aqueous [Cu(CH2N5)(H2O)], linear, singlet, ligand bound by 1 ring N; ligand, in any protonation state: 5-aminotetrazolate by B3LYP-D4/C-PCM with 12 explicit outer waters => ⟨r(Cu–N_ring)⟩ 1.875 Å, average copper–water bond length 1.897 Å, number of solute–outer water hydrogen bonds with the solute as donor 2, H-bond count with outer waters (solute as acceptor) 6
[Cu(C2H2N3)2]- (solvent: water), linear, singlet, ligand bound by 2 ring N; ligand, in any protonation state: 1,2,4-triazole by B3LYP-D4/C-PCM with 12 explicit outer waters => ⟨r(Cu–N_ring)⟩ 1.879 Å, number of solute–outer water hydrogen bonds with the solute as donor 0.00, H-bond count with outer waters (solute as acceptor) 7
aqueous [Cu(C3H4N2)(OH)] complex, linear, singlet, ligand bound by 1 ring N, protonated at ring N; ligand, in any protonation state: pyrazole by B3LYP-D4/C-PCM with 12 explicit outer waters => ⟨r(Cu–N_ring)⟩ 1.883 Å, average copper–hydroxide bond distance 1.854 Å, number of solute–outer water hydrogen bonds with the solute as donor 1, H-bond count with outer waters (solute as acceptor) 2